DFT results

According to PBEsol, trigonal Hf6N2O in P-31m, No. 162 (pressurized to 5 GPa) has a density of electronic states g(E) within roughly 0.2 eV on either side of the Fermi level of 0.662 states/eV per atom.
At the r2SCAN level, hexagonal Zn3V in P63/mmc, No. 194 shows a crystal density of 7.449 g/cm³, a nearest-neighbor distance averaged over all atoms of 2.672 Å, an a-axis lattice constant of 5.409 Å, a c lattice constant of 4.348 Å and an average V-site bond length (12 nearest neighbors) of 2.688 Å.
At the HSE06 level, monoclinic HgCs2Po2 in C2/m, No. 12 shows a calculated bandgap of 1.45 eV.
At the LDA level, hexagonal SnTa2 in P63/mmc, No. 194 shows a volume per atom of 18.1 Å³ per atom.
According to PBEsol, monoclinic HfTlS2Cl in P21/m, No. 11 (uniaxially strained by -1.5% along [010]) has a lowest zone-centre optic mode frequency (negative when imaginary) of 26.62 1/cm.
At the HSE06 level, trigonal AlIn2P2Sb in P3m1, No. 156 shows a heat of formation of -0.28 eV/atom.
According to r2SCAN, kesterite ZnAg2SiS4 (in the unit cell of Ag2ZnGeS4) has a nearest-neighbor distance averaged over all atoms of 2.288 Å and an average Si-site bond length (4 nearest neighbors) of 2.150 Å.
At the r2SCAN level, monoclinic AlGaIn3N5 in Cm, No. 8 shows a heat of formation of -0.46 eV/atom.
According to PET-OMAD-S (machine-learned potential), Y2Pt3PdZn2 in P3m1 has a shear modulus (VRH average) of 42.76 GPa, an E_VRH of 115.1 GPa, a C11 of 189.5 GPa, a C12 of 108.2 GPa, a C13 of 85.31 GPa and a C33 of 184.8 GPa.
At the r2SCAN level, Li2H6S3O in Cm (remark: doubtful) shows a hole effective mass (harmonic mean over directions) of 2.245 m₀.
At the r2SCAN level, tetragonal MnV2 in I4/mmm, No. 139 (biaxially strained by -1.5% in the (110) plane) shows a lowest zone-centre optic mode frequency (negative when imaginary) of 230.4 1/cm.
According to N12, tetragonal Al2AgNaS4 in I-4, No. 82 has a calculated bandgap of 2.78 eV.
At the PBEsol level, monoclinic Ni2CoPt6Zn3 in C2/m, No. 12 (in the unit cell of Mg3Pt6CoNi2) shows a lowest zone-centre optic mode frequency (negative when imaginary) of 47.53 1/cm.
At the PET-OMAD-S (machine-learned potential) level, BaCaSnBi in Pmmm (remark: without LO-TO splitting) shows a maximum zone-center phonon frequency (no LO-TO splitting) of 141 1/cm.
According to MACE-MPA-0 (machine-learned potential), Sr2Fe2OS2H2 in I4/mmm has a lowest zone-centre optic mode frequency (negative when imaginary) of 77.52 1/cm.
At the r²SCAN+D3(BJ) level, Ca2AlC4 in I4/mmm shows a heat of formation of 1.26 eV/atom.
At the HSE06 level, orthorhombic NiMo in Pmma, No. 51 (shear strain of +6.75% between the [001] and [100] directions) shows a lowest zone-centre optic mode frequency (negative when imaginary) of 42.80 1/cm.
At the SevenNet-0+D3(BJ) (machine-learned potential) level, tetragonal Tl4LiF5 in I4/m, No. 87 shows a bulk modulus K of 20 GPa.
At the HSE06 level, trigonal WNbSiC3 in P3m1, No. 156 (biaxially strained by +0.8% in the (10-10) plane) shows a density of electronic states g(E) within roughly 0.2 eV on either side of the Fermi level of 0.286 states/eV per atom, an elastic strain energy of 2.431 meV/atom and an avg. in-plane stress (+ = tension) of 3.873 GPa.
According to PBEsol, tetragonal ZnRu6Si in P4/mmm, No. 123 (remark: without LO-TO splitting) has a maximum zone-center phonon frequency (no LO-TO splitting) of 274 1/cm.
According to r²SCAN+SOC, monoclinic RuTa2CN2 in Pm, No. 6 has a heat of formation of -0.34 eV/atom.
At the MS2 level, Mg3ZnO4 in P4/nmm (-2.25% biaxial strain in the (001) plane, other dimensions held) shows a calculated bandgap of 2.88 eV.
According to r2SCAN, trigonal Ge4PbC3 in P3m1, No. 156 (in the unit cell of Ge4SnC3) (remark: without LO-TO splitting) has a maximum zone-center phonon frequency (no LO-TO splitting) of 823 1/cm.
According to PBEsol, BaPbCdO2Cl2 in Cm (on the lattice of SrPbCdO2Cl2) has a static dielectric constant κ of 12.7.